## C11H15BO3 [P-1]
r2SCAN+rVV10 results
electron density of states mass: 4.2 m_e
effective density of conduction states at 300 K: 2.2e+20 per cm³
distance to the next conduction band: 0.54 eV
hole mass: 3.8 m_e
hole density of states mass: 3.7 m_e
effective density of valence states at 300 K: 1.8e+20 per cm³